Calculated properties

RPBE gives a CoTeSe(100) slab [No. 198] (slab: large) a *COOH adsorption energy ΔE from RPBE of -0.13 eV, a *HCOO adsorption energy ΔE from RPBE of -0.46 eV and an E$_{ads}$(COOH) − E$_{ads}$(HCOO) (RPBE) of 0.33 eV. RPBE predicts that an InCd$_{5}$Cu$_{2}$S$_{8}$(120) slab [No. 3] has a *COOH adsorption energy ΔE from RPBE of -0.46 eV, a *HCOO adsorption energy ΔE from RPBE of -0.43 eV and an E$_{ads}$(COOH) − E$_{ads}$(HCOO) (RPBE) of -0.04 eV.